Simulation summary

Q: What does vdW-DF give for rhombohedral ordered Mg0.5Cd0.25Zn0.25O(11-20) surface [R3m] (7.8 Å film)?
A: The IP is 5.47 eV.

Task: estimate the r2SCAN+D4 result for wurtzite MgO(11-20) surface [P6_3mc] (6.6 Å film).
Answer: IP 5.86 eV
In experiments on MgO (Fm-3m), the ionisation energy is 6.7 eV (MIES).